Computed values

crystal & space group & functional & free-carrier plasma energy [eV] \\
\hline
N$_4$Y$_3$Zr$_2$ & P$\bar{3}$m1, #164 & r²SCAN, from the optical spectrum & 3.14 \\
IrMn$_3$Nb$_2$ & P6$_3$/mmc, #194 & r²SCAN, from the optical spectrum & 1.51 \\
Ni$_9$Sb$_2$Si & P4/mmm, #123 & r²SCAN, from the optical spectrum & 3.24 \\
Hf$_2$RhTa$_2$ & I4/mmm, #139 & r²SCAN, from the optical spectrum & 4.80 \\
Co5GaB2 & Immm & r²SCAN, from the optical spectrum & 4.78 \\
N$_2$SmTa & Pnma, #62 & r²SCAN, from the optical spectrum & 2.58 \\
BaBiSn$_2$ & P4/mmm, #123 & r²SCAN+rVV10, from the optical spectrum & 6.50 \\
SSc$_5$Se$_4$ & R$\bar{3}$m, #166 & r²SCAN, from the optical spectrum & 3.18 \\
AlSc$_3$ & P6$_3$/mmc, #194 & r²SCAN, from the optical spectrum & 2.77 \\
Ti3TaN2 & Cmcm & r²SCAN, from the optical spectrum & 4.10 \\
Zr21S8 & I4/m & r²SCAN, from the optical spectrum & 2.15 \\
La4Zn3Bi8 & I-42m & r²SCAN, from the optical spectrum & 4.36 \\